With r2SCAN, we obtain for monoclinic CoZn<sub>2</sub>In (P2<sub>1</sub>) a mass density of 7.77 g/cm³, a ΔE vs. competing phases of 28 meV atom⁻¹, a cohesion energy of 2.55 eV per atom and an electronic density of states at the Fermi level N(E<sub>F</sub>) of 0.37 per eV per atom.

Calculations on In2Ge (P21/m) with r2SCAN yield a mass density of 6.51 g/cm³, a cohesion energy of 2.87 eV per atom and an electronic density of states at the Fermi level N(E<sub>F</sub>) of 0.30 per eV per atom.